DFT results

With harmonic transition-state theory on optB88-vdW//rev-vdW-DF2, we obtain for SiH₃OC(CH₃)(CHC(CH₃)(O))_ads → acac_ads + SiH₃_ads on IrSi(011) (Si termination, b < a < c) (acac: acetylacetonate) (remark: the same calculation in rev-vdW-DF2 missed its lab check on barriers; the path may rise further; it probably has a faster way to split; only an estimate, as no saddle converged; further bonds break past the saddle) a log10 of the backward rate constant in site⁻¹ s⁻¹ at 300 °C and unit coverages of -3.4 and a log10 of the reaction probability per incident gas molecule at 300 °C of 0.0.